DFT results

TiSi2O6 (C222), -2.4% uniaxial strain along [010] | PET-OMat-S (machine-learned potential) | ΔE vs. the undeformed cell 2.294 meV atom⁻¹ | uniaxial stress σ (positive in tension) -1.858 GPa
In5GaP2Sb4 (Cm, no. 8), biaxial ε_∥ = +1%, (001) plane | PET-MAD-S 1.6+D3(BJ) (machine-learned potential) | ΔE vs. the undeformed cell 2.051 meV atom⁻¹ | average in-plane stress (tensile positive) 1.051 GPa
Pb2SnTiO6 (P4mm), -3% uniaxial strain along [100], other dimensions held | PET-OMAD-S (machine-learned potential) | ΔE vs. the undeformed cell 9.771 meV atom⁻¹ | uniaxial stress σ (positive in tension) -8.234 GPa
Rb4SnO4 (P-1, no. 2), +2% [100] uniaxial strain | GGA-PBE | ΔE vs. the undeformed cell 0.471 meV atom⁻¹ | uniaxial stress σ (positive in tension) 0.253 GPa
ordered Mg0.5Hg0.5Se (P3m1, no. 156), -0.75% [1-100] uniaxial strain | vdW-DF-cx | ΔE vs. the undeformed cell 0.187 meV atom⁻¹ | uniaxial stress σ (positive in tension) -0.275 GPa
TiFeCoPt (P4mm, no. 99), +2% [110] uniaxial strain | PET-OMat-S (machine-learned potential) | ΔE vs. the undeformed cell 3.392 meV atom⁻¹ | uniaxial stress σ (positive in tension) 4.109 GPa
stannite Cu2ZnGeSe4, biaxial ε_∥ = +3%, (001) plane | GGA-PBEsol | ΔE vs. the undeformed cell 8.480 meV atom⁻¹ | average in-plane stress (tensile positive) 2.088 GPa
La3Al3N2O6 (Cm, no. 8), +3% [010] uniaxial strain | GGA-PBEsol | ΔE vs. the undeformed cell 6.452 meV atom⁻¹ | uniaxial stress σ (positive in tension) 4.672 GPa
rock-salt HfN, biaxial ε_∥ = -3%, (001) plane | MACE-MPA-0 (machine-learned potential) | ΔE vs. the undeformed cell 42.23 meV atom⁻¹ | average in-plane stress (tensile positive) -21.16 GPa
CrPd3Co2O6 (C2/m), -1.5% biaxial strain in the (001) plane | PET-OMat-S (machine-learned potential) | ΔE vs. the undeformed cell 4.637 meV atom⁻¹ | average in-plane stress (tensile positive) -4.664 GPa
MnCoNi6 (P4/mmm, no. 123), shear strain of +1.5% between the [100] and [001] directions | MACE-MPA-0 (machine-learned potential) | ΔE vs. the undeformed cell 1.007 meV atom⁻¹ | shearing stress (τ) 1.918 GPa
Rb2TeCl3Br3 (R3m, no. 160), +3% [11-20] uniaxial strain | MACE-MPA-0 (machine-learned potential) | ΔE vs. the undeformed cell -1.552 meV atom⁻¹ | uniaxial stress σ (positive in tension) 0.383 GPa
Ni4Cd3Si3 (Pm), +2.4% biaxial strain in the (100) plane, other dimensions held | GGA-PBEsol (remark: doubtful) | ΔE vs. the undeformed cell 15.12 meV atom⁻¹
ordered Si0.5Ge0.5 (R3m, no. 160), biaxial ε_∥ = -3%, (11-20) plane | MACE-MPA-0 (machine-learned potential) | ΔE vs. the undeformed cell 20.82 meV atom⁻¹ | average in-plane stress (tensile positive) -5.233 GPa
trigonal Te, -1.5% equibiaxial strain in (10-10), other strain components zero | LDA | ΔE vs. the undeformed cell 5.271 meV atom⁻¹ | average in-plane stress (tensile positive) -1.854 GPa
h-BN (P6_3/mmc, no. 194), -1% [1-100] uniaxial strain | vdW-DF-C09 | ΔE vs. the undeformed cell 2.398 meV atom⁻¹ | uniaxial stress σ (positive in tension) -9.019 GPa
CoCuAl3 (P3m1, no. 156), biaxial ε_∥ = +2%, (11-20) plane | EAM (force field) | ΔE vs. the undeformed cell 1.837 meV atom⁻¹ | average in-plane stress (tensile positive) 0.761 GPa
defect chalcopyrite ZnGa2S4, biaxial ε_∥ = -2%, (001) plane | PET-OMAD-S+D3(BJ) (machine-learned potential) | ΔE vs. the undeformed cell 3.798 meV atom⁻¹ | average in-plane stress (tensile positive) -1.650 GPa
CoPt2Ni (Pmmm, no. 47), biaxial ε_∥ = +1.5%, (100) plane | PET-OMat-S (machine-learned potential) | ΔE vs. the undeformed cell 6.824 meV atom⁻¹ | average in-plane stress (tensile positive) 5.388 GPa
ordered HgSe0.8Te0.2 (I-4m2, no. 119), +1% [100] uniaxial strain | optB88-vdW | ΔE vs. the undeformed cell 0.303 meV atom⁻¹ | uniaxial stress σ (positive in tension) 0.305 GPa
Sr3GeS (P3m1, no. 156), +3% equibiaxial strain in (0001), other strain components zero | SevenNet-l3i5 (machine-learned potential) | ΔE vs. the undeformed cell 12.37 meV atom⁻¹ | average in-plane stress (tensile positive) 1.535 GPa
GaS, isolated sheet, isotropic in-plane strain of +2.4% | r²SCAN+SOC | ΔE vs. the undeformed cell 10.91 meV atom⁻¹ | avg. in-plane σ_2D (tension > 0) 2.458 N/m
BaPbZr2O6 (Pmm2), -1% uniaxial strain along [010] | SevenNet-0 (machine-learned potential) | ΔE vs. the undeformed cell 0.941 meV atom⁻¹ | uniaxial stress σ (positive in tension) -1.996 GPa
Ti8C5 (R-3m, no. 166), -1.5% [0001] uniaxial strain | GFN1-xTB (tight binding) | ΔE vs. the undeformed cell 2.042 meV atom⁻¹ | uniaxial stress σ (positive in tension) -3.854 GPa
FeB-type TiSi (Pnma), +3% biaxial strain in the (010) plane, other dimensions held | GGA-PBEsol (remark: doubtful) | ΔE vs. the undeformed cell 26.57 meV atom⁻¹
Sn5ZnO6 (Pmm2, no. 25), +2% [010] uniaxial strain | PBE+D3(BJ) | ΔE vs. the undeformed cell 0.403 meV atom⁻¹ | uniaxial stress σ (positive in tension) 0.418 GPa
CoPdSi2 (P21), +0.8% biaxial strain in the (001) plane | PET-OMat-S (machine-learned potential) | ΔE vs. the undeformed cell 0.864 meV atom⁻¹ | average in-plane stress (tensile positive) 1.389 GPa
TiRuIrAl (P4mm, no. 99), biaxial ε_∥ = +1.2%, (110) plane | GGA-PBEsol | ΔE vs. the undeformed cell 5.286 meV atom⁻¹ | average in-plane stress (tensile positive) 5.275 GPa
B2 NiAl (Pm-3m), +3.6% uniaxial strain along [001], other dimensions held | MACE-MPA-0 (machine-learned potential) | ΔE vs. the undeformed cell 9.192 meV atom⁻¹ | uniaxial stress σ (positive in tension) 6.434 GPa
Cd4Hg2SeTe5 (P3m1), +1.2% biaxial strain in the (0001) plane | Stillinger-Weber (force field) | ΔE vs. the undeformed cell 2.336 meV atom⁻¹ | average in-plane stress (tensile positive) 0.941 GPa
SnPt2Se6, sheet, +0.5% biaxial strain in its plane | GGA-PBE | ΔE vs. the undeformed cell 0.564 meV atom⁻¹ | avg. in-plane σ_2D (tension > 0) 0.427 N/m
TaSF2 (P4/mmm, no. 123), biaxial ε_∥ = +2%, (001) plane | GGA-PBEsol (remark: doubtful) | ΔE vs. the undeformed cell 12.45 meV atom⁻¹